DFT results

4H-carborundum, pair made of a missing Si atom and a Cl-on-C substitution, 4H polytype, charge 0, spin 1/2, on the hexagonal site of C and the quasi-cubic site of Si, about C1 symmetry, nucleus: C with 4 Si at 1.87 to 1.90 Å, 2.93 Å from the atom with the most spin; r2SCAN on HSE06 geometries (remark: in a test radical the isotropic part was over 25% off the all-electron value); ¹³C Fermi contact term a: 15.8 MHz; dipolar ¹³C hyperfine coupling constant T (A∥ = a_iso + 2T): 3.29 MHz
Mo-substituted Cu(111) (one host atom replaced in the top layer); BEEF-vdW on rescaled rev-vdW-DF2 geometries (remark: the same calculation in rev-vdW-DF2 missed its lab check on pure metals; magnetic, but relaxed without spin); substitutional formation energy E_form (Mo supplied by solid molybdenum, Cu removed to solid copper): 2.37 eV; energy of the impurity at this site relative to the same kind of site 4.1 Å deep (negative means more stable here): 0.52 eV
Tm-doped m-ZrO₂ (P21/c), 12.5 cat% Tm, with 3.12% compensating O vacancies, relaxed lattice parameters and positions (zero stress), one Zr₂₈Tm₄O₆₂ SQS, no configurational averaging; HSE06; direction-averaged clamped-strain static permittivity: 18.4; smallest principal component of the clamped static dielectric tensor: 16.2; median principal value of the static relative permittivity tensor, constant strain: 18.7; maximum principal value of the clamped static dielectric tensor (constant strain): 20.3
Co–La pair (neutral atoms, isolated), most stable electronic state found within the spin-unrestricted approach; scalar-relativistic r2SCAN; mean-square total spin ⟨S²⟩ at a distance of 1.3 Å: 0.17; mean-square total spin ⟨S²⟩ at a distance of 1.4 Å: 0.25; mean-square total spin ⟨S²⟩ at a distance of 1.5 Å: 0.29; mean-square total spin ⟨S²⟩ at a distance of 1.6 Å: 0.28; mean-square total spin ⟨S²⟩ at a distance of 1.8 Å: 0.18; mean-square total spin ⟨S²⟩ at a distance of 2 Å: 0.09
(120) twin grain boundary in monoclinic ZrO₂; r2SCAN; distance from the center of the largest interstitial hole to the nearest nucleus: 2.16 Å
aqueous acid–base equilibrium [Cu(OH)₃(H₂O)] ⇌ H⁺ + [Cu(OH)₄]⁻; r2SCAN-D4/SMD//B3LYP-D4 with 12 explicit outer waters (remark: the same calculation in ωB97M-V/SMD missed its lab check; the method's mean absolute error on like measurements is 2.6 log units); pK_a at 25 °C: 3.5
gaseous PdCl2⁺, quartet, cation of: palladium dichloride; ωB97X-D3(BJ); ZPVE: 0.049 eV
reaction cyclo[CCHCHCHCH]* → CHCHCHCHC* on Ni/Si-terminated NiSi(010) (axes b < a < c); rev-vdW-DF2; TS bond distance of the cleaving C–C bond: 2.04 Å; magnitude of the TS imaginary frequency with the slab atoms held fixed: 362 1/cm; net QTAIM charge on the adsorbate in the transition state: -2.15 e; ΔZPE‡ (forward): -0.08 eV
Al/Rh-terminated RhAl(110) with one Al atom 4.3 Å below the surface replaced by As; RPBE on rescaled rev-vdW-DF2 geometries (remark: the same calculation in rev-vdW-DF2 missed its lab check on pure metals); substitution energy E_sub with AsH₃ gas minus 3/2 H₂ as the As reservoir and solid Al as the Al reservoir: 2.23 eV
hydrogen-free silicon oxycarbide glass with 9 atomic percent carbon (simulated as Si₄₂C₁₀O₆₄), one Cl2 molecule, at the bottleneck of one simulation cell, within a ring of 9 Si and 9 O, centered 2.43 Å from the nearest atom of the unperturbed glass, shortest contact Cl···O 2.63 Å; transition-state theory on r2SCAN+rVV10 (remark: not checked against measurements; the glass is a bond-switching model; for the intact gas, which may also react with the glass; uncertain by an order of magnitude or more; a real film may be far more permeable); log10 permeability coefficient (mol m⁻¹ s⁻¹ Pa⁻¹) for that cell at 200 °C, dilute gas: -23.6; log10 permeability coefficient (mol m⁻¹ s⁻¹ Pa⁻¹) for that cell at 400 °C, dilute gas: -21.4; log10 permeability coefficient (mol m⁻¹ s⁻¹ Pa⁻¹) for that cell at 900 °C, dilute gas: -18.9
gaseous Si(NHtBu), name: (tert-butylamido)silicon; ωB97M-V//ωB97X-D3(BJ); multiplicity of the electronic ground state: 2
the gas-phase reaction SiPhF3 → SiF3 + Ph; ωB97M(2)//PBE0-D3(BJ) (remark: not checked against measurements); bond dissociation enthalpy at 298 K: 463.1 kJ/mol
co-substituted layered hexagonal AlN (no buckling allowed) with Hf at a cation fraction of 8.33% and C at an anion fraction of 8.33%, relaxed lattice parameters and positions (zero stress), one Al₄₄Hf₄C₄N₄₄ SQS, no configurational averaging; r2SCAN+rVV10; volume per cation: 20.39 Å³; c/a ratio: 1.271
gaseous AgBr⁺, doublet, cation of: silver monobromide; ωB97X-D3(BJ); ZPVE: 0.010 eV; harmonic vibrational frequency: 163 1/cm
Mo(NH)(CO)3 adsorbed on Mo/N-terminated β-Mo2N(001); RPBE//rev-vdW-DF2 (remark: the same calculation in rev-vdW-DF2 missed its lab check); formation energy relative to Mo(s), CH₄(g), H₂O(g), NH₃(g) and H₂(g): 5.21 eV
amorphous oxide of In and Ga in the atomic ratio 1:1, In atom (neighbours O at 2.08, 2.15, 2.19, 2.21, 2.24 and 2.39 Å; nearest metal In at 3.18 Å; 3.15 Å from the defect) at interstitial H (charge +1; as a hydroxyl; nearest metals Ga at 2.3 Å, Ga at 2.3 Å, Ga at 2.5 Å, Ga at 2.9 Å and In at 3.2 Å); r2SCAN ΔSCF (remark: not checked against measurements; a learned potential made the glass; without the cell's charged background, about 0.2 eV higher per unit of positive charge); In 3d XPS binding energy shift vs. the mean over In atoms in the defect-free film: 0.00 eV
O vacancy adjacent to the Si(001)/SiO₂ interface in model 2, 5.2 Å from interface 1 in a-SiO₂, coordinated by 2 Si; r2SCAN (remark: one site in one model; shallow levels aren't counted); charge state stable for all Fermi levels in the Si band gap: 0.00 e
a-TiO₂(101) (a = anatase), initially bare, with 1.7 O per nm² each replaced by 2 Br, reaction O(surface) + 2 HBr(g) → 2 Br(surface) + H2O(g), simulation cell with a 1.16 nm² cross-section parallel to the surface; RPBE//r2SCAN+rVV10 (remark: not checked against measurements); ΔE_r averaged over coverage from 0 to this value: -0.33 eV; mean reaction energy between 0.9 nm⁻² and this coverage: -0.32 eV
orthorhombic rhodium monosilicide (Pnma, No. 62), 0.2 at.% Si-rich; RPBE + transition-state theory with r2SCAN vibrations (remark: the same calculation in r2SCAN missed its lab check on diffusion in compounds; a lower path may exist); E_a(D_f.u., ∥ b, 300 °C) for net transport of whole formula units, non-tracer: 2.54 eV; log10 D_b of whole formula units (D_b in cm²/s, net transport along b, not tracer) at 100 °C: -38.4; log10 D_b of whole formula units (D_b in cm²/s, net transport along b, not tracer) at 300 °C: -26.5; log10 D_b of whole formula units (D_b in cm²/s, net transport along b, not tracer) at 400 °C: -23.2
cubic cobalt monosilicide (P2₁3, No. 198), isolated [111] nanowire with a diameter of 0.42 nm, made, 10 atoms/cell, cell formula Co₅Si₅, 300 K, I ∥ wire axis; PBEsol on rescaled r2SCAN geometries (remark: not checked against measurements; partly reconstructed from the ideal cut; a lower magnetic state may have been missed); ballistic conductance for a Fermi level shift of -0.2 eV: 1.61 G₀; ballistic conductance for a Fermi level shift of -0.1 eV: 0.918 G₀; ballistic conductance for a Fermi level shift of +0.1 eV: 1.53 G₀; ballistic conductance for a Fermi level shift of +0.2 eV: 1.62 G₀
an isolated pair of neutral P and Sb atoms, lowest electronic state found, classical scattering by the repulsive part of the potential, by centre-of-mass energy; scalar-relativistic LDA (remark: not checked against measurements; the basis may hold a barely bound electron too tightly); momentum-transport cross section for collisions at 3000 eV: 0.613 Å²
rock salt AlN with Zn on 12.5% of the cation sites and Zr on 12.5% of the cation sites, stress-free, one quasi-random Al36Zn6Zr6N48 cell; r2SCAN (remark: the same calculation in r2SCAN+rVV10 missed its lab check); energy above the wurtzite phase: 314.1 meV per formula unit
monolayer SnSe2 on a polar monolayer of α-In2Se3-type Ga2Se3, 1×1 on 1×1 cells, the polar layer strained to fit, the polar layer's dipole towards SnSe2, which lies on its fourfold side; rev-vdW-DF2 (remark: not checked against measurements; rough, as the gap is nearly or fully closed); VBO (SnSe₂ − polar layer): -0.699 eV; valence-band maximum (VBM) energy of SnSe₂ aligned to the vacuum beneath the polar layer: -6.937 eV; ΔE_C (SnSe₂ − polar layer): -1.157 eV; lowest conduction-band energy of SnSe₂ referred to the vacuum on the polar-layer side of the heterostructure: -6.227 eV
α-quartz silicon dioxide (P3₂21, No. 154), pair made of an O interstitial and a Sn-on-Si substitution, charge +1, spin 1/2, about C1 symmetry, nucleus: Si with 4 O at 1.59 to 1.62 Å, 5.17 Å from the atom with the most spin; HSE06 (remark: the isotropic part lacks core polarization); Fermi-contact hyperfine coupling a for silicon-29: 0.43 MHz; axial spin-dipolar term b of the ²⁹Si A-tensor (A∥ = a_iso + 2b): -0.14 MHz